Calculations on Sr2AgO2I in R-3m with r2SCAN meta-GGA yield a volume per atom of 25 Å³/atom.

With r2SCAN meta-GGA, we obtain for beta′-molybdenum trioxide in P2_1/c, #14 (remark: without LO-TO splitting) an ω_max(Γ) of 1029 cm-1. In experiments on MoO3 (α, orthorhombic, Pnma), the highest zone-centre phonon is 995 cm⁻¹ (powder, Raman-active modes only, Raman scattering).

With r2SCAN meta-GGA, we obtain for KPtO6I in P312, #149 a lowest zone-center optical phonon frequency (negative if imaginary) of 107.4 cm-1, a relative permittivity εr (electronic contribution, averaged over directions) of 3.790, an orientationally averaged refractive index in the long-wavelength limit of 1.947 and a birefringence (ne − no) of -0.561.

With HSE06 hybrid DFT, we obtain for PdPt2Bi2 in R-3m, #166 (+2% biaxial strain in the (0001) plane) a volume per atom of 22 Å³/atom.

With DFT (PBEsol), we obtain for Ge4S2SeTe in P4mm an E_form of -0.2 eV/atom.

With rMS-RPBEl, we obtain for Cu2GaAlSe4 in I-4, #82 a volume per atom of 22 Å³/atom.

With optB88-vdW, we obtain for Ag2O in Fm-3m a lowest zone-center optical phonon frequency (negative if imaginary) of -136.7 cm-1.

With r2SCAN meta-GGA, we obtain for MgSc3N in Pm-3m, #221 a volume per atom of 18 Å³/atom.